cubic Li₂CuPb in #216, on the lattice of Li2CuSn by PET-OMat-S (machine-learned potential) => G_Hill 28.60 GPa, aggregate Young's modulus Y (VRH) 74.42 GPa, stiffness matrix element C11 78.56 GPa, stiffness matrix element C12 54.11 GPa, stiffness matrix element C44 49.94 GPa, Poisson's ratio (Voigt–Reuss–Hill average) 0.301
anti-CdI2-type Ta₂C, at 6 GPa by LDA => lowest zone-centre optic mode frequency (negative when imaginary) 135.0 1/cm
wurtzite ZnTe in P63mc, -2.4% biaxial strain in the (0001) plane by PBEsol (remark: doubtful) => lattice thermal conductivity κ_L along c at 300 K 17.15 W/m-K; vs observed: unstrained ZnTe (F-43m): thermal conductivity 0.18 W/(cm K), or 18 W/(m K) (300 K, lattice part)
CaCd2P2 in P-3m1 by r²SCAN => conduction-band effective mass 0.14 mₑ
B2 CoAl, at 10 GPa by PW91 => volume 11.1 Å³ per atom
cubic Tl₂SiF₆ in #225 by PBEsol => hole effective mass m_h* harmonically averaged over directions 1.109 mₑ
MgAl₂O₄ spinel, -4.5% biaxial strain in the (001) plane, other dimensions held by PET-OMAD-S+D3(BJ) (machine-learned potential) => strain energy 55.27 meV/atom, average in-plane stress (tensile positive) -23.00 GPa
trigonal GaBPSb in #156 by MACE-MPA-0 (machine-learned potential) => volume 19.9 Å³ per atom